First-principles data

Task: estimate the r2SCAN ΔSCF on HSE06 geometries result for an O atom (bonded to 3 Al at 1.73 to 1.89 Å; 1.8 Å from the defect's centre; 3.1 Å into the amorphous Al2O3 from the interface) at an O vacancy (charge +2; 1.9 Å into the amorphous Al2O3 from the interface) in a stack of amorphous HfO2 on amorphous Al2O3 (remark: atoms' shifts narrowly missed their lab check; one small model of the interface; includes a wider rearrangement of the stack).
Answer: oxygen 1s binding energy minus its average over the interior of the amorphous Al2O3 lacking the defect 0.65 eV

Q: What does LAK ΔSCF on r2SCAN geometries give for an O atom (neighbours Ga at 1.89 Å (which has 4 O), Ga at 1.97 Å (4 O), Zn at 1.97 Å (4 O), Zn at 2.29 Å (4 O); 2.53 Å from the defect) at an O vacancy holding one H (charge +1; as H on metal; the missing O was bonded to 1 Ga and 3 Zn; nearest metals Zn at 1.7 Å, Zn at 2.0 Å, Ga at 2.1 Å, Zn at 2.9 Å and Ga at 3.4 Å) in amorphous Ga-Zn oxide (Ga:Zn = 1:1) (remark: not checked against measurements; a learned potential made the glass; without the cell's charged background, about 0.2 eV higher per unit of positive charge)?
A: The O 1s core-level binding energy shift relative to the O average in the defect-free film is -0.10 eV.

Task: estimate the PBEsol ΔSCF on r2SCAN geometries result for Rh on Zr's site in monoclinic ZrO2 [P21/c] (charge -3, atom: O with 2 Zr at 2.02 to 2.14 Å and 1 Rh at 2.09 Å, 2.1 Å from the defect) (remark: such values missed their lab check).
Answer: O 1s core-level shift relative to the same site in the perfect crystal -0.65 eV and O 1s XPS chemical shift vs. the mean of all oxygen sites in the defect-free crystal -0.88 eV

Task: estimate the HSE06 ΔSCF on r2SCAN geometries result for hafnium incorporated on the yttrium sublattice complexed with hafnium incorporated on the yttrium sublattice (HfY–HfY) in bixbyite Y2O3 (charge 0, on the Y site with 6 O at 2.25 to 2.33 Å, atom: O with 1 Hf at 2.02 Å and 2 Y at 2.24 to 2.30 Å, 2.0 Å from the defect) (remark: such values missed their lab check).
Answer: O 1s core-level shift relative to the perfect crystal -0.18 eV

Task: estimate the RPBE ΔSCF on r2SCAN+rVV10 geometries result for an O atom (bonded to H and C, and to 2 Ta of the surface) of intact adsorbed HCOOH on clean Ta(110) surface (coverage 0.81 per nm²) (remark: not checked against measurements).
Answer: O 1s BE shift (adsorbate-free surface WF added, ref. O bound to H and C in HCOOH gas) -1.87 eV

Task: estimate the r2SCAN ΔSCF on r2SCAN+rVV10 geometries result for an O atom (in C3H8O2V; bonded to V) of the adsorbed product of the step O-VO(OiPr)2* → O-VHO(OiPr)* + Me2C=O (earlier: VO(OiPr)3 binds at O-H and loses OiPr as iPrOH) on α-cristobalite SiO2(101) surface with 4.9 single silanol groups per nm² (coverage 0.61 per nm²) (remark: not checked against measurements; the product may have lower forms).
Answer: core-level O 1s binding-energy shift (relative to O bonded to V in gaseous VO(OiPr)3) 0.47 eV, initial-state part of the O 1s shift (relative to O bonded to V in gaseous VO(OiPr)3) 0.88 eV and final-state (screening) part of the O 1s shift (relative to O bonded to V in gaseous VO(OiPr)3) -0.41 eV

Task: estimate the LAK ΔSCF on r2SCAN geometries result for an O atom (neighbours Ga at 1.85 Å (which has 4 O), Ga at 1.87 Å (4 O), Zn at 1.94 Å (3 O); 2.62 Å from the defect) at an O vacancy (charge 0; the missing O was bonded to 2 In, 1 Ga and 1 Zn; nearest metals Zn at 1.7 Å, In at 2.1 Å, In at 2.1 Å, Ga at 2.5 Å and In at 3.3 Å) in amorphous InGaZnO_x (In/Ga/Zn molar ratio 1/2/1) (remark: not checked against measurements; a learned potential made the glass).
Answer: O 1s core-level binding energy shift relative to the O average in the defect-free film 0.15 eV

Task: estimate the PBEsol ΔSCF on r2SCAN+rVV10 geometries result for an O atom (in C4H10AlO; bonded to C and Al; accepting an H bond from N) of the adsorbed product of the step N-H* + AlMe2(OiPr) → N-AlMe(OiPr)* + CH4 on TiN(111), with a full layer of NH in the places of the next N (coverage 1.08 per nm²) (remark: not checked against measurements; an idealized termination; the product may have lower forms; the hole is probably overscreened in this small cell).
Answer: core-level O 1s binding-energy shift (relative to O bonded to C and Al in gaseous AlMe2(OiPr), after adding the adsorbate-free surface's work function) -2.78 eV

Q: What does r2SCAN ΔSCF give for an O atom (of a hydroxyl; neighbours Ga at 1.85 Å (which has 4 O), Ga at 1.87 Å (5 O); H at 1.062 Å; 1.06 Å from the defect) at interstitial H (charge -1; as a hydroxyl; nearest metals Ga at 2.3 Å, Ga at 2.5 Å, Ga at 2.5 Å, Ga at 2.9 Å and In at 3.3 Å) in amorphous InGaZnO_x (In/Ga/Zn molar ratio 1/4/1) (remark: a learned potential made the glass; metals trap two of the electrons, and in HSE06 such forms are almost never as stable as charge +1; includes a lasting rearrangement of the glass; without the cell's charged background, about 0.2 eV higher per unit of positive charge)?
A: The O 1s core-level binding energy shift relative to the O average in the defect-free film is 1.08 eV.

Task: estimate the PBEsol ΔSCF on HSE06 geometries result for an O atom (bonded to 4 Hf at 2.06 to 2.56 Å; 1.1 Å from the defect's centre; 1.9 Å into the amorphous HfO2 from the SiO2/HfO2 interface nearest the channel's upper face) at an O vacancy (charge +2; 1.6 Å into the amorphous HfO2 from the SiO2/HfO2 interface nearest the channel's upper face) in a stack of HfO2 on Si(001) with an interfacial SiO2 layer (remark: atoms' shifts narrowly missed their lab check; one small model of the interface; includes a wider rearrangement of the stack; atoms move off their sites; the defect has rebonded away from its first site; a final state kept from drawing electrons into an empty level; without the defect, a final state kept from drawing electrons into an empty level).
Answer: O 1s binding energy shift with respect to the same atom without the defect 0.66 eV, O 1s initial-state shift referenced to the same atom without the defect 0.58 eV and final-state component of the O 1s CLS vs. the same atom in the defect-free cell 0.08 eV

Q: What does LAK ΔSCF on r2SCAN geometries give for an O atom (neighbours Zn at 1.91 Å (which has 4 O), In at 2.06 Å (5 O), In at 2.19 Å (4 O); 3.68 Å from the defect) at an O vacancy holding one H (charge -1; as H on metal; the missing O was bonded to 3 In and 1 Zn; nearest metals In at 1.9 Å, Zn at 2.2 Å, In at 2.3 Å, In at 2.5 Å and Ga at 3.2 Å) in amorphous InGaZnO_x (In/Ga/Zn molar ratio 4/1/1) (remark: not checked against measurements; a learned potential made the glass; it may ionize in a larger cell; metals trap two of the electrons, and in HSE06 such forms are almost never as stable as charge +1; without the cell's charged background, about 0.2 eV higher per unit of positive charge)?
A: The O 1s core-level binding energy shift relative to the O average in the defect-free film is -0.96 eV.

Task: estimate the r2SCAN ΔSCF result for an O atom (of a hydroxyl; neighbours In at 2.11 Å (which has 5 O), Ga at 2.15 Å (5 O), In at 2.33 Å (6 O); H at 0.982 Å; 0.98 Å from the defect) at interstitial H (charge -1; as a hydroxyl; nearest metals Ga at 2.4 Å, Ga at 2.5 Å, In at 2.6 Å, In at 2.9 Å and Ga at 3.3 Å) in amorphous In-Ga-Zn oxide (In:Ga:Zn = 3:2:1) (remark: a learned potential made the glass; metals trap two of the electrons, and in HSE06 such forms are almost never as stable as charge +1; without the cell's charged background, about 0.2 eV higher per unit of positive charge).
Answer: O 1s core-level binding energy shift relative to the O average in the defect-free film 1.47 eV